DFT results

Crystal  Space group  Theory  Result
Ta2Nb3Mo2  C2/m, No. 12  r2SCAN  tantalum 5d occupation number per atom 3.9; mean energy of the filled tantalum 5d states measured from the Fermi level -1.90 eV; niobium 4d occupation number per atom 4.2; mean energy of the filled niobium 4d states measured from the Fermi level -1.86 eV; molybdenum 4d occupation number per atom 5.3; mean energy of the filled molybdenum 4d states measured from the Fermi level -2.01 eV
Sr5B4TeO14  P4/mnc, No. 128  r2SCAN  oxygen 2p occupation number per atom 5.1; VBM-referenced center of mass of the occupied O 2p partial DOS -2.49 eV